First-principles data

AgTlO2 (R-3m) / DFT-LDA / density of states within about 0.2 eV of the Fermi level: 0.253 states/eV per atom / mean Fermi velocity: 2.285 10⁵ m/s
fluorite-type AuIn2, Bi dopant on an In site, 1 in 16 / DFT (r2SCAN) / density of states within about 0.4 eV of the Fermi level: 0.330 states/eV per atom
SrClBr (Pm, no. 6), neutral vacancy on the Br sublattice (3-fold site), 24-atom cell / WC (remark: doubtful: a missing or small moment may come from starting with too little spin, or none) / net spin moment of the cell: 0.000 μB / largest spin moment on one atom: 0.000 μB
ScCu9Al2 (C2/m), neutral Al vacancy, 36-atom cell, from the pure elements / PET-OMAD-S (machine-learned potential) / formation energy: 2.05 eV
LaCoSb2 (P4/nmm, no. 129) / DFT (r2SCAN) / lattice constant a: 4.430 Å / lattice constant c: 10.08 Å
Cs2MgSnTe4 (I-42m, no. 121) / DFT (r2SCAN) / mean electron effective mass: 0.53 electron masses
HgGa2Se2(010) (C2/m, no. 12), 7.5 Å film / DFT-LDA (remark: doubtful: it includes the strain energy of another functional's geometry) / surface energy: 0.65 J/m²
Hf5ZrN5 (C2/m, no. 12), neutral interstitial O atom, 44-atom cell, from the pure elements / DFT (r2SCAN) (remark: doubtful) / formation energy: -4.48 eV
Sr4Al2Ge2AsP (Pm) / DFT (r2SCAN) / transverse speed of sound in a polycrystal: 2.424 km/s / elastic Debye temperature: 260.1 K
MnFe4Co(11-20) (P3m1, no. 156), 4.9 Å film / DFT (PBEsol) (remark: doubtful) / mean distance to the nearest neighbour: 2.305 Å / distance between the film's outermost nuclei: 4.081 Å / shortest distance between two atoms: 2.260 Å
MgRhNiIn(110) (F-43m, no. 216), 8.8 Å film / hybrid DFT (HSE06) / calculated band gap: 0.00 eV
BaIrNiSi2 (I-4m2), (100) surface, 8.0 Å film / hybrid DFT (HSE06) / work function: 3.20 eV
InAl3As3Sb (R3m, no. 160) / hybrid DFT (HSE06) / calculated widest gap near the Fermi level: 1.148 eV / calculated gap between filled and empty levels: 1.148 eV
Ca2PdZn7 (C222), Sr substituting for Ca, 1 in 6 / DFT (PBEsol) (remark: doubtful) / density of states within about 0.4 eV of the Fermi level: 0.401 states/eV per atom
WSi5C6 (P2), B substituting for C (next to 3 Si and 1 W), 1 in 12 / r²SCAN+SOC / density of states within about 0.4 eV of the Fermi level: 0.338 states/eV per atom
TiWN2 (P3m1), neutral N vacancy (next to 4 W), 32-atom cell / v2-sregTM / density of states within about 0.4 eV of the Fermi level: 0.504 states/eV per atom
Zr2Ni12Si7 (P-3, no. 147), Sb dopant on a Si site (6-fold site), 1 in 14 / DFT-LDA / density of states within about 0.4 eV of the Fermi level: 0.553 states/eV per atom
PbCdSeTe (R3m, no. 160) / SCAN0 / calculated widest gap near the Fermi level: 2.957 eV / calculated gap between filled and empty levels: 2.957 eV
Pb2HfTiO6 (Cm, no. 8), neutral vacancy on the O sublattice (site 4 of 4), 30-atom cell, from the pure elements / DFT (r2SCAN) / formation energy: 5.48 eV
CaMnF5 (C2/c, no. 15) / r²SCAN0 (remark: not the ground state; doubtful) / calculated widest gap near the Fermi level: 4.281 eV
HfZr2TiN4 (P3m1, no. 156), neutral vacancy on the N sublattice (next to 2 N, 3 Ti and 3 Zr), 32-atom cell / optB88-vdW / density of states within about 0.4 eV of the Fermi level: 0.358 states/eV per atom
BaGaAl (P4/nmm, no. 129) / hybrid DFT (HSE06) / calculated band gap: 0.00 eV
YWN3(010) (Ama2, no. 40), 14.5 Å film / DFT (PBEsol) / surface energy: 1.04 J/m²
ZnAl2O4 spinel, Ca dopant on a Zn site, 1 in 8 / HSEsol / calculated widest gap near the Fermi level: 5.905 eV / calculated gap between filled and empty levels: 5.905 eV